Crystal, System, Theory, Remark, Result
antipolar orthorhombic (Pbca) Hf0.5Zr0.5O2 with In on 18.8% of the cation sites and compensating vacancies on 4.69% of the O sites, "stress-free, one quasi-random Hf13Zr13In6O61 cell", HSE06 on r²SCAN+rVV10 geometries, not checked against measurements, theoretical band gap (counting any defect levels) 4.34 eV
S-alloyed anatase TiO2 with 1 S on the O sublattice per 8 formula units, "fully relaxed, space group P1", DD-PBE0 on r²SCAN+rVV10 geometries, not checked against measurements; functionals give different space groups, theoretical band gap 2.65 eV
wurtzite Al0.75Sc0.25N doped with 16.7% Gd on the cation sites, "no applied stress, one SQS realization with cell contents Al28Sc12Gd8N48", HSE06, this method missed its lab check; 4f levels left out, theoretical band gap (counting any defect levels) 4.05 eV
polar orthorhombic (Pca21) ZrO2 with Y on 3.12% of the cation sites and Nb on 3.12% of the cation sites, "stress-free, one quasi-random Zr30YNbO64 cell, lowest unconstrained path found for polarization reversal in 32 formula units", HSE06 on r²SCAN+rVV10 geometries, -, theoretical band gap (at the transition state) 4.92 eV
Ca-doped SrTiO3 perovskite (4 Ca replacing Sr per 8 f.u.), "one quasi-random cell, (001) film at -3% biaxial strain, space group P42mc", PBEsol, not checked against measurements; for one orientation of the dopants, theoretical band gap 2.18 eV
"gallium-doped Hf0.5Zr0.5O2, monoclinic P21/c polymorph, 6.25% cation-site substitution, 1.56% of O sites vacant as compensation", "epitaxially strained to the (001) plane of the polar phase at +2% biaxial strain, in its own lowest-energy orientation, single Hf15Zr15Ga2O63 SQS", HSE06 on r²SCAN+rVV10 geometries, not checked against measurements, theoretical band gap (counting any defect levels) 5.37 eV
monoclinic (P21/c) Hf0.5Zr0.5O2 with Sr on 6.25% of the cation sites and compensating vacancies on 3.12% of the O sites, "stress-free, one quasi-random Hf15Zr15Sr2O62 cell", HSE06 on r²SCAN+rVV10 geometries, not checked against measurements, theoretical band gap (counting any defect levels) 5.31 eV
SrTiO3 perovskite, "P-1 phase, (111) film, biaxial strain of -0.5%", HSE06 on r²SCAN+rVV10 geometries, not checked against measurements; its symmetry isn't settled, theoretical band gap 3.44 eV
polar orthorhombic (Pca21) ZrO2 with Ca on 3.12% of the cation sites and compensating vacancies on 1.56% of the O sites, "no applied stress, one SQS realization with cell contents Zr31CaO63", HSE06 on r²SCAN+rVV10 geometries, not checked against measurements, theoretical band gap (counting any defect levels) 5.02 eV
tetragonal (P42/nmc) ZrO2 with Ba on 9.38% of the cation sites and compensating vacancies on 4.69% of the O sites, "stress-free, one quasi-random Zr29Ba3O61 cell", HSE06, "not checked against measurements; the tetragonal cell is distorted, and is tetragonal only on average", theoretical band gap (counting any defect levels) 5.28 eV
the 180° domain wall on (31-40) in wurtzite LiI, "an IDB* with a kink every 3½ cells, whose step moves those kinks, at +3% biaxial strain across the polar axis", HSE06 on r²SCAN+rVV10 geometries, not checked against measurements; small changes of the gap are unreliable, "theoretical band gap (of a single domain, on the supercell's k-mesh) 5.17 eV; theoretical band gap (with the walls, on the supercell's k-mesh) 5.16 eV; valence band edge relative to a single domain's 0.02 eV; conduction band edge relative to a single domain's 0.00 eV"
zinc blende Ga0.75Sc0.25N with Al on 50% of the cation sites, "stress-free, one quasi-random Al24Sc12Ga12N48 cell", HSE06 on r²SCAN+rVV10 geometries, this method missed its lab check, theoretical band gap (counting any defect levels) 4.13 eV